Simulation summary

crystal & system & functional & remark & result \\
\hline
thermal ALD Rh on Rh(111), pulse sequence [RhCl(CO)$_2$]2 → SiH$_4$ & doses: 10 Pa for 2 s then 100 Pa for 10 s, with 5 s purges & a mean-field microkinetic model on rev-vdW-DF2 (worse than guessing on published processes) & this model missed its lab check; the model has no sink for the precursor's carbon, so any that stays limits growth; some by-products' volatility is assumed; by-products leave only because the model's crowding weakens their binding; unlimited, CVD-like growth from an endless supply of gas & net Rh growth per cycle (300 °C) 56 atoms/nm²; net Rh growth per cycle (400 °C) 330 atoms/nm² \\
thermal ALD of RhSi on Si-terminated MnP-type RhSi(011) (axes b < a < c) from [RhCl(CO)2]2, then SiH3N(CH3)2 & doses: 10 Pa for 2 s then 100 Pa for 10 s, with 5 s purges & a mean-field microkinetic model on rev-vdW-DF2 (worse than guessing on published processes) & this model missed its lab check; growth from the precursor alone may be false; the model has no sink for the precursor's carbon, so any that stays limits growth; some by-products' volatility is assumed; saturation is unsure, as dense layers rebuild the surface; self-limited growth, with solid C favoured & net Rh growth per cycle (200 °C) 1.6 atoms/nm²; net Si growth per cycle (200 °C) 2.1 atoms/nm² \\